Simulation summary

Compound & Space group & Case & Functional & Remark & Result \\
\hline
Al6PAsSb4 & P1 & Se substituting for P, 1 in 4 & hybrid DFT (HSE06) & doubtful: the k-mesh, or the interpolation on it, may be too coarse & theoretical widest band gap in the vicinity of the Fermi level 1.320 eV \\
ZrBrCl & R3m & sheet, 4 layers thick & DFT (r2SCAN) & doubtful & CBM depth below vacuum 4.05 eV \\
SrMg$_2$Rh & Cmcm & substitutional Li impurity at the Mg site, substitution level 1/16 & hybrid DFT (HSE06) & - & ΔE$_{sub}$ 0.40 eV \\
Sr$_2$MgRhO$_6$ & R$\bar{3}$ & substitutional Na impurity at the Sr site, substitution level 1/6 & LDA+U & not the ground state & density of states within about 0.4 eV of the Fermi energy 0.643 states/eV per atom; total spin moment m$_s$ of the cell 0.005 μ_B; max. atomic spin moment m$_s$ 0.019 μ_B \\
CoAuSn$_6$ & R$\bar{3}$ & substitutional Pt impurity at the Au site, substitution level 1/4 & DFT (LDA) & doubtful: it includes the strain energy of another functional's geometry & ΔE$_{sub}$ -0.38 eV \\
RbUAuTe$_3$ & Cmcm & (110) surface plane, 12.5 Å slab & DFT (LDA) & - & magnetic moment per atom 0.33 μ_B/atom \\
InGaAlP$_3$ & Pm & neutral In-on-Al antisite (site 2 of 2), supercell size: 24 atoms, reference: pure elements & PET-OMAD-S (machine-learned potential) & - & E$_{form}$ 0.75 eV \\
VMo$_4$ & R$\bar{3}$m & (0001) surface plane, 4.5 Å slab & mBEEF & - & density of states within about 0.2 eV of the Fermi energy 1.229 states/eV per atom \\
ZrAuInSn & Pmmm & - & DFT (r2SCAN) & - & unit-cell parameter a 4.165 angstrom; unit-cell parameter b 4.366 angstrom; cell parameter along the c axis 4.586 angstrom \\
NpCo$_2$ & Fd$\bar{3}$m & substitutional Ni impurity at the Co site, substitution level 1/16 & DFT (LDA) & - & density of states within about 0.4 eV of the Fermi energy 2.132 states/eV per atom; degree of spin polarisation around E$_F$ 42.70 %; total spin moment m$_s$ of the cell 16.04 μ_B; max. atomic spin moment m$_s$ 2.176 μ_B \\
Ga$_3$P$_2$As & C2/m & - & DFT (PBEsol) & - & atomic volume 21.1 A^3/atom \\
Fe$_4$Pt$_2$Pd$_2$Ni & C2/m & (100) surface plane, 5.4 Å slab & DFT (PBEsol) & - & magnetic moment per atom 1.60 μ_B/atom \\